{"compound": "Co1 Cr1 Nb1 Ni1 O6", "space_group": "R-3, no. 148", "system": "(0001)-oriented surface, slab: large", "method": "the study of adsorption in HSE06+D4 (starting from r2SCAN+rVV10's structures)", "HSE06-D4 adsorption energy of CO [eV]": -0.93}
{"compound": "wurtz-kesterite Ag2ZnSiS4", "system": "(010)-oriented surface", "method": "the study of adsorption in HSE06+D4 (starting from r2SCAN's structures)", "HSE06-D4 adsorption energy of CO [eV]": -0.29}
{"compound": "Ba3 Nb2 O9 V1", "space_group": "P63mc, no. 186", "system": "(10-10)-oriented surface", "method": "the study of adsorption in HSE06+D4 (starting from r2SCAN's structures)", "HSE06-D4 adsorption energy of CO [eV]": -1.15}
{"compound": "Au3 Sb4 Sm2 Y1", "space_group": "Cc, no. 9", "system": "(010)-oriented surface", "method": "the study of adsorption in HSE06+D4 (starting from r2SCAN's structures)", "HSE06-D4 adsorption energy of CO [eV]": -0.78}
{"compound": "Br6 Cu2 Re1", "space_group": "P-3, no. 147", "system": "(0001)-oriented surface, slab: large", "method": "the study of adsorption in HSE06+D4 (starting from r2SCAN+rVV10's structures)", "HSE06-D4 adsorption energy of CO [eV]": -0.51}
{"compound": "rhenium ditelluride", "space_group": "P-1, no. 2", "system": "(001)-oriented surface", "method": "the study of adsorption in HSE06+D4 (starting from r2SCAN+rVV10's structures)", "HSE06-D4 adsorption energy of CO [eV]": -0.15}
{"compound": "copper iron disulfide", "space_group": "Pna21, no. 33", "system": "(100)-oriented surface, slab: large", "method": "the study of adsorption in HSE06+D4 (starting from r2SCAN's structures)", "HSE06-D4 adsorption energy of CO [eV]": -0.71}
{"compound": "Ni1 Pd3 Si4", "space_group": "P21/m, no. 11", "system": "(012)-oriented surface", "method": "the study of adsorption in HSE06+D4 (starting from r2SCAN's structures)", "HSE06-D4 adsorption energy of CO [eV]": -0.93}
{"compound": "Au1 Hf1 Ta2", "space_group": "P4/nmm, no. 129", "system": "(001)-oriented surface", "method": "the study of adsorption in HSE06+D4 (starting from r2SCAN's structures)", "HSE06-D4 adsorption energy of CO [eV]": -0.96}
{"compound": "SmTiO2N", "space_group": "Pmn21", "system": "(010) surface", "method": "the study of adsorption in HSE06+D4 (starting from r2SCAN's structures)", "HSE06-D4 adsorption energy of CO [eV]": -1.09}
{"compound": "Be1 Cu2 S2 Se2 Si1", "space_group": "C2, no. 5", "system": "(20-1)-oriented surface", "method": "the study of adsorption in HSE06+D4 (starting from r2SCAN's structures)", "HSE06-D4 adsorption energy of CO [eV]": -0.99}
{"compound": "Al1 Cu1 S4 Zn2", "space_group": "I-4, no. 82", "system": "(100)-oriented surface, slab: large", "method": "the study of adsorption in HSE06+D4 (starting from r2SCAN's structures)", "HSE06-D4 adsorption energy of CO [eV]": -1.08}
{"compound": "Bi2 Cl2 Cu1 Nd1 O4", "space_group": "I-4m2, no. 119", "system": "(001)-oriented surface, slab: large", "method": "the study of adsorption in HSE06+D4 (starting from r2SCAN's structures)", "HSE06-D4 adsorption energy of CO [eV]": -0.87}
{"compound": "Nb3I6F", "space_group": "Cmce", "system": "(010) surface, slab: large", "method": "the study of adsorption in HSE06+D4 (starting from r2SCAN+rVV10's structures)", "HSE06-D4 adsorption energy of CO [eV]": -0.95}
{"compound": "I9 Os1 Re2", "space_group": "P21/m, no. 11", "system": "(010)-oriented surface, slab: large", "method": "the study of adsorption in HSE06+D4 (starting from r2SCAN+rVV10's structures)", "HSE06-D4 adsorption energy of CO [eV]": -0.63}
{"compound": "Na8 Te12 Th3 Zr1", "space_group": "C2, no. 5", "system": "(26-1)-oriented surface, slab: large", "method": "the study of adsorption in HSE06+D4 (starting from r2SCAN's structures)", "HSE06-D4 adsorption energy of CO [eV]": -0.77}
{"compound": "B3 Ga1 Hf1 Ta1", "space_group": "Cmcm, no. 63", "system": "(010)-oriented surface", "method": "the study of adsorption in HSE06+D4 (starting from r2SCAN's structures)", "HSE06-D4 adsorption energy of CO [eV]": -0.63}
{"compound": "RhSbSe", "space_group": "P213", "system": "(100) surface, slab: large", "method": "the study of adsorption in HSE06+D4 (starting from r2SCAN+rVV10's structures)", "HSE06-D4 adsorption energy of CO [eV]": -1.90}
{"compound": "Ca2 Fe2 N3", "space_group": "C2/m, no. 12", "system": "(001)-oriented surface", "method": "the study of adsorption in HSE06+D4 (starting from r2SCAN's structures)", "HSE06-D4 adsorption energy of CO [eV]": -1.87}
{"compound": "CuZn2ScS4", "space_group": "I-42m", "system": "(102) surface, slab: large", "method": "the study of adsorption in HSE06+D4 (starting from r2SCAN's structures)", "HSE06-D4 adsorption energy of CO [eV]": -0.66}